Computed values

formula	symmetry	method	computed band-gap energy [eV]
HgMnCl$_{6}$ (mercury manganese chloride)	R-3m, no. 166	HSE06 hybrid DFT	1.9
YCd$_{3}$P$_{3}$ (yttrium cadmium phosphide)	P6$_{3}$/mmc, no. 194	HSE06 hybrid DFT	1.3